DFT results

CCSD(T)//ωB97X-D3(BJ) predicts that the protonolysis reaction Rh(CH2CHCH2)(CO)2(g) + HCl(g) → RhCl(CO)2(g) + CH3CHCH2(g) (remark: the same calculation in ωB97M-V missed its lab check on transition metals' reaction enthalpies) has an enthalpy of reaction at 298 K of 39.1 kJ/mol.
CCSD(T)//PBE0-D3(BJ) predicts that the gas-phase reaction AsH2(OSiMe3) → AsH + SiMe3(OH) (remark: not checked against measurements) has a reaction enthalpy at 298 K of 128.1 kJ/mol.
r²SCAN-D4//PBE0-D3(BJ) gives the gas-phase reaction TiCp2Cl2 + HF → TiCp2FCl + HCl (remark: not checked against measurements) a reaction enthalpy at 298 K of -19.7 kJ/mol.
PW6B95-D3(BJ)//ωB97X-D3(BJ) predicts that the homogeneous gas reaction in which ZnCl2 and Si2H6 swap ligands to yield ZnHCl and SiH3SiH2Cl (remark: not checked against measurements) has an enthalpy of reaction at 298 K of 25.9 kJ/mol.
PBE0-D3(BJ) gives the gas-phase reaction AsH2(tBu) → AsH3 + Me2C=CH2 (remark: not checked against measurements) a reaction enthalpy at 298 K of 88.7 kJ/mol and a ΔS_rxn at 298 K and 1 bar of 158 J/(mol K).
CCSD(T)//PBE0-D3(BJ) gives the gas-phase reaction Ir(hfac)(CO)2 + H2 → IrH(CO)2 + Hhfac (hfac: hexafluoroacetylacetonato) (remark: not checked against measurements) a reaction enthalpy at 298 K of 194.0 kJ/mol.
CCSD(T)//PBE0-D3(BJ) gives the gas-phase reaction Sn(OMe)2 → SnH(OMe) + HCHO (remark: not checked against measurements) a reaction enthalpy at 298 K of 171.4 kJ/mol.
r²SCAN-D4//PBE0-D3(BJ) predicts that the gas-phase reaction BH2OCH(CH2N(CH3)2)(CH3) → BH2OCH(CH2NCH3)(CH3) + CH3 (remark: not checked against measurements) has a reaction enthalpy at 298 K of 245.5 kJ/mol.